AlRuTaV [#216] was studied in DFT (r2SCAN), where its N(EF) with SOC equals 0.05 per eV per atom and its cohesive energy including spin-orbit coupling equals 6.02 eV atom⁻¹.